{"formula": "tetragonal HfS(110) slab", "sg": "I41md, No. 109", "case": "11.9 Å thick film", "xc": "HSEsol", "computed E_g [eV]": 0.22}
{"formula": "Li4AlGa3Se8", "sg": "I-4m2", "xc": "HSE12", "computed E_g [eV]": 2.75}
{"formula": "KLi2AcBi2", "sg": "P-3m1", "case": "(11-20) surface, 7.3 Å film", "xc": "HSEsol", "computed E_g [eV]": 0.98}
{"formula": "monoclinic Sr2NbSbO7", "sg": "Cm, No. 8", "xc": "HSE06", "computed E_g [eV]": 3.88}
{"formula": "orthorhombic ScZr4In(010) slab", "sg": "Cmmm, No. 65", "case": "7.1 Å thick film", "xc": "r2SCAN+SOC", "computed E_g [eV]": 0.00}
{"formula": "BaMgPtGe2", "sg": "I-4m2", "case": "(100) surface, 4.4 Å film", "xc": "HSE03", "computed E_g [eV]": 0.00}
{"formula": "tetragonal Sr2CoPtO6(100) slab", "sg": "I4/m, No. 87", "case": "7.9 Å thick film", "xc": "PBEsol", "computed E_g [eV]": 0.00}
{"formula": "CoNiCu4", "sg": "Cm", "case": "(010) surface, 7.4 Å film", "xc": "HSE06", "computed E_g [eV]": 0.00}
{"formula": "tetragonal AgCd2AlO4(100) slab", "sg": "I-42m, No. 121", "case": "12.6 Å thick film", "xc": "HSE06", "computed E_g [eV]": 1.43}
{"formula": "cubic Co3Ni(111) slab", "sg": "Pm-3m, No. 221", "case": "4.0 Å thick film", "xc": "HSE06", "computed E_g [eV]": 0.00}
{"formula": "Co4NiIn5", "sg": "P4/mmm", "case": "(110) surface, 6.5 Å film", "xc": "PBEsol", "computed E_g [eV]": 0.00}
{"formula": "W2Ru2CuNi3", "sg": "Fmmm", "xc": "PBEsol", "computed E_g [eV]": 0.00}
{"formula": "rhombohedral Au2AgZn4(10-11) slab", "sg": "R-3m, No. 166", "case": "3.7 Å thick film", "xc": "HSE06", "computed E_g [eV]": 0.00}
{"formula": "monoclinic CaTlBr3", "sg": "P21/m, No. 11", "case": "freestanding sheet, 1L nanosheet", "xc": "HISS+SOC", "computed E_g [eV]": 4.73}
{"formula": "orthorhombic SrO3", "sg": "Aea2, No. 41", "xc": "EV93", "computed E_g [eV]": 2.86}
{"formula": "Zr3Au2Zn4", "case": "(001)-oriented film, film thickness ca. 14 Å, Miller–Bravais indices {10-11} in the hexagonal parent, Hg substitution at the outermost Zn positions", "xc": "r2SCAN", "computed E_g [eV]": 0.00}